First-principles data

Calculations on MgRu (C2) with r²SCAN yield a cell volume per atom of 15.9 A^3/atom. With r²SCAN, we obtain for Ca3Sb (Cmcm) a cell volume per atom of 34.7 A^3/atom. Calculations on Mg2Se5Ti2 (P1) with r2SCAN+rVV10 yield a cell volume per atom of 20.6 A^3/atom. Calculations on AlFe2Os (Pmmm) with r²SCAN yield a cell volume per atom of 12.9 A^3/atom. With r2SCAN+U, we obtain for Cu3NiO6 (R-3) a cell volume per atom of 9.3 A^3/atom. Calculations on SnWO3 (P-1) (no spin) with r2SCAN+rVV10 yield a cell volume per atom of 15.3 A^3/atom. Calculations on Cu3RuO4 (Cmmm) with r²SCAN yield a cell volume per atom of 12.7 A^3/atom. With r2SCAN+rVV10, we obtain for Ga3P4 (P1) (no spin) a cell volume per atom of 19.6 A^3/atom.